compound	system	functional	remark	result
MoI₂ adsorbed on Si-terminated t-MoSi₂(112)	-	rev-vdW-DF2	-	closest Mo(ads)–Si(surf) contact 2.48 angstrom; shortest bond from adsorbate Mo to surface Mo 3.23 angstrom; closest I(ads)–Si(surf) contact 2.67 angstrom; longest Mo-I bond length in the adsorbate 2.89 angstrom
MoCl₅ adsorbed on the clean Si-Co-Si-terminated CoSi₂(111) surface	intact molecule, surface coverage 0.91 nm^-2	vdW-DF2	at best metastable, as a reacted form is lower in r2SCAN+rVV10	shortest bond length between an Mo atom of the adsorbate and an Si atom of the surface 2.55 angstrom
MoOBr adspecies on the Si termination of Mo₃Si(110)	-	rev-vdW-DF2	-	closest Mo(ads)–Si(surf) contact 2.46 angstrom; shortest bond from adsorbate Mo to surface Mo 2.69 angstrom; closest O(ads)–Si(surf) contact 1.74 angstrom; closest O(ads)–Mo(surf) contact 2.24 angstrom; d(Mo–Br) in the adsorbate 2.44 angstrom; d(Mo–O) in the adsorbate 2.01 angstrom